formula; symmetry; system; theory; result
Ni5Cr; P4/mmm; -; r2SCAN meta-GGA; wavenumber of the lowest-lying optical phonon at the Brillouin zone centre (negative if imaginary) 115.1 1/cm
IrMo3; Pm-3n; -1% [111] uniaxial strain; HSE12; wavenumber of the lowest-lying optical phonon at the Brillouin zone centre (negative if imaginary) 70.45 1/cm
InAlBP3; P3m1; -; MACE-MPA-0 (machine-learned potential); "second-order elastic constant C44 25.44 GPa; Voigt-Reuss-Hill Poisson ratio ν_VRH 0.335; Vickers hardness (empirical model) 4.749 GPa; polycrystalline longitudinal sound velocity 6.065 km s⁻¹; transverse wave speed cT in a polycrystalline solid 3.021 km s⁻¹; ΘD (elastic) 373.6 K"
Ru2CaSb2; I4/mmm; keeping the LaRu2Sb2 lattice; r2SCAN meta-GGA; "density of states within about 0.2 eV of the Fermi energy 0.326 states/eV per atom; orientationally averaged unscreened plasma frequency 3.579 eV; basal-plane Drude plasma energy ħω_p 3.179 eV; intraband plasma frequency ωp (E ∥ c) 4.269 eV; orientation-averaged ρλ product 22.69 10⁻¹⁶ Ω m²; basal-plane ρλ 27.33 10⁻¹⁶ Ω m²"